First-principles data

hexagonal Mg3Ir [#185] (r2SCAN-optimized geometry) was studied in LAK, where its a-axis ρ₀λ figure of merit in the constant-mean-free-path approximation equals 17.7 ×10⁻¹⁶ Ω m², its ρλ along the c axis at constant λ equals 16.1 ×10⁻¹⁶ Ω m² and its resistivity times electron mean free path (same λ for all states, from the directional mean of the conductivity) equals 17.1 ×10⁻¹⁶ Ω m². Within HSE, Zr3Cu4Si6 [I4/mmm] (r2SCAN structure) is found to have an a-axis ρ₀λ figure of merit in the constant-mean-free-path approximation of 19.1 ×10⁻¹⁶ Ω m², a ρλ along the c axis at constant λ of 55.4 ×10⁻¹⁶ Ω m² and a resistivity times electron mean free path (same λ for all states, from the directional mean of the conductivity) of 24.5 ×10⁻¹⁶ Ω m². Within LAK, rhombohedral ScHCl [#166] (r2SCAN-optimized geometry) (remark: without dispersion, so weakly bound layers or chains may lie too far apart) is found to have an a-axis ρ₀λ figure of merit in the constant-mean-free-path approximation of 55.3 ×10⁻¹⁶ Ω m², a ρλ along the c axis at constant λ of 7630 ×10⁻¹⁶ Ω m² and a resistivity times electron mean free path (same λ for all states, from the directional mean of the conductivity) of 82.7 ×10⁻¹⁶ Ω m². tetragonal Ba2Bi [#139] (r2SCAN-optimized geometry) was studied in LAK (remark: without dispersion, so weakly bound layers or chains may lie too far apart), where its a-axis ρ₀λ figure of merit in the constant-mean-free-path approximation equals 39.6 ×10⁻¹⁶ Ω m², its ρλ along the c axis at constant λ equals 732 ×10⁻¹⁶ Ω m² and its resistivity times electron mean free path (same λ for all states, from the directional mean of the conductivity) equals 57.9 ×10⁻¹⁶ Ω m². cubic Li2AgIn [#216] (r2SCAN-optimized geometry) was studied in HSE, where its resistivity–mean free path product, constant-λ approximation equals 9.73 ×10⁻¹⁶ Ω m². Ca2Pd3Ge [R-3m] was studied in TASK (remark: not checked against measurements), where its a-axis ρ₀λ figure of merit in the constant-mean-free-path approximation equals 25.5 ×10⁻¹⁶ Ω m², its ρλ along the c axis at constant λ equals 14.4 ×10⁻¹⁶ Ω m² and its direction-averaged ρ₀λ product (constant mean free path approximation) equals 20.3 ×10⁻¹⁶ Ω m². cubic SrMg [#221] (r2SCAN-optimized geometry) was studied in r²SCAN, where its resistivity–mean free path product, constant-λ approximation equals 14.3 ×10⁻¹⁶ Ω m². Within r2SCAN with spin–orbit coupling, A15 V3Ir (r2SCAN-optimized geometry) is found to have a resistivity–mean free path product, constant-λ approximation of 14.4 ×10⁻¹⁶ Ω m². Within r²SCAN, cubic Ni2ZrAl [#225] (r2SCAN-optimized geometry) (remark: the lattice has imaginary phonons at 295 K in one or more functionals) is found to have a resistivity–mean free path product, constant-λ approximation of 9.51 ×10⁻¹⁶ Ω m². B2 IrAl [Pm-3m] (r2SCAN structure) was studied in r2SCAN with spin–orbit coupling, where its resistivity–mean free path product, constant-λ approximation equals 25.4 ×10⁻¹⁶ Ω m². hexagonal HfCo3B2 [#191] (r2SCAN-optimized geometry) was studied in LAK (remark: the lattice has imaginary phonons at 295 K in one or more functionals), where its a-axis ρ₀λ figure of merit in the constant-mean-free-path approximation equals 23.9 ×10⁻¹⁶ Ω m², its ρλ along the c axis at constant λ equals 5.96 ×10⁻¹⁶ Ω m² and its resistivity times electron mean free path (same λ for all states, from the directional mean of the conductivity) equals 11.9 ×10⁻¹⁶ Ω m². MgCu2 [Fd-3m] (r2SCAN structure) was studied in r²SCAN, where its resistivity–mean free path product, constant-λ approximation equals 8.01 ×10⁻¹⁶ Ω m². rocksalt niobium(IV) carbide was studied in r2SCAN with spin–orbit coupling (remark: not checked against measurements), where its resistivity–mean free path product, constant-λ approximation equals 7.15 ×10⁻¹⁶ Ω m². Within HSE, MoSi2-type Ti2Pd (r2SCAN-optimized geometry) is found to have an a-axis ρ₀λ figure of merit in the constant-mean-free-path approximation of 9.70 ×10⁻¹⁶ Ω m², a ρλ along the c axis at constant λ of 16.0 ×10⁻¹⁶ Ω m² and a resistivity times electron mean free path (same λ for all states, from the directional mean of the conductivity) of 11.2 ×10⁻¹⁶ Ω m². D024 ZrPt3 [P63/mmc] (r2SCAN structure) was studied in r²SCAN, where its a-axis ρ₀λ figure of merit in the constant-mean-free-path approximation equals 82.0 ×10⁻¹⁶ Ω m², its ρλ along the c axis at constant λ equals 39.9 ×10⁻¹⁶ Ω m² and its resistivity times electron mean free path (same λ for all states, from the directional mean of the conductivity) equals 60.7 ×10⁻¹⁶ Ω m². hexagonal Ta4AlC3 [#194] (r2SCAN-optimized geometry) was studied in LAK, where its a-axis ρ₀λ figure of merit in the constant-mean-free-path approximation equals 14.9 ×10⁻¹⁶ Ω m², its ρλ along the c axis at constant λ equals 19.9 ×10⁻¹⁶ Ω m² and its resistivity times electron mean free path (same λ for all states, from the directional mean of the conductivity) equals 16.2 ×10⁻¹⁶ Ω m². Within TASK, B2 RuGa [#221] (remark: not checked against measurements) is found to have a resistivity–mean free path product, constant-λ approximation of 5.85 ×10⁻¹⁶ Ω m². CrB-type YSi [Cmcm] was studied in LAK (remark: not checked against measurements), where its a-axis ρ₀λ figure of merit in the constant-mean-free-path approximation equals 59.2 ×10⁻¹⁶ Ω m², its resistivity–mean free path product for transport along b, constant-λ approximation equals 33.7 ×10⁻¹⁶ Ω m², its ρλ along the c axis at constant λ equals 8.25 ×10⁻¹⁶ Ω m² and its direction-averaged ρ₀λ product (constant mean free path approximation) equals 17.9 ×10⁻¹⁶ Ω m². Within r2SCAN with spin–orbit coupling, monoclinic Al8Mo3 [#12] (relaxed using the r2SCAN functional, b the shortest axis and c the longest) (remark: its Fermi surface is small, so slight doping could change this greatly; it has a gap, or nearly one, in some functional, so may be no metal) is found to have a resistivity times electron mean free path (same λ for all states, from the directional mean of the conductivity) of 456 ×10⁻¹⁶ Ω m². Within r2SCAN with spin–orbit coupling, Ba3Ga2Al3 [P63/mmc] (r2SCAN structure) is found to have an a-axis ρ₀λ figure of merit in the constant-mean-free-path approximation of 32.1 ×10⁻¹⁶ Ω m², a ρλ along the c axis at constant λ of 29.6 ×10⁻¹⁶ Ω m² and a resistivity times electron mean free path (same λ for all states, from the directional mean of the conductivity) of 31.2 ×10⁻¹⁶ Ω m². Within r²SCAN, hexagonal La5Pb3As [#193] (r2SCAN-optimized geometry) (remark: its Fermi surface is small, so slight doping could change this greatly) is found to have an a-axis ρ₀λ figure of merit in the constant-mean-free-path approximation of 399 ×10⁻¹⁶ Ω m², a ρλ along the c axis at constant λ of 251 ×10⁻¹⁶ Ω m² and a resistivity times electron mean free path (same λ for all states, from the directional mean of the conductivity) of 334 ×10⁻¹⁶ Ω m². orthorhombic Y2Ir3Si5 [#72] (relaxed using the r2SCAN functional, c the shortest axis and b the longest) was studied in HSE, where its a-axis ρ₀λ figure of merit in the constant-mean-free-path approximation equals 36.0 ×10⁻¹⁶ Ω m², its resistivity–mean free path product for transport along b, constant-λ approximation equals 29.5 ×10⁻¹⁶ Ω m², its ρλ along the c axis at constant λ equals 23.9 ×10⁻¹⁶ Ω m² and its resistivity times electron mean free path (same λ for all states, from the directional mean of the conductivity) equals 29.0 ×10⁻¹⁶ Ω m². Within r²SCAN, C49 zirconium disilicide (relaxed using the r2SCAN functional, c the shortest axis and b the longest) is found to have an a-axis ρ₀λ figure of merit in the constant-mean-free-path approximation of 22.1 ×10⁻¹⁶ Ω m², a resistivity–mean free path product for transport along b, constant-λ approximation of 41.1 ×10⁻¹⁶ Ω m², a ρλ along the c axis at constant λ of 18.3 ×10⁻¹⁶ Ω m² and a resistivity times electron mean free path (same λ for all states, from the directional mean of the conductivity) of 24.1 ×10⁻¹⁶ Ω m². γ-titanium aluminide [#123] was studied in TASK (remark: not checked against measurements), where its a-axis ρ₀λ figure of merit in the constant-mean-free-path approximation equals 8.68 ×10⁻¹⁶ Ω m², its ρλ along the c axis at constant λ equals 10.4 ×10⁻¹⁶ Ω m² and its direction-averaged ρ₀λ product (constant mean free path approximation) equals 9.18 ×10⁻¹⁶ Ω m².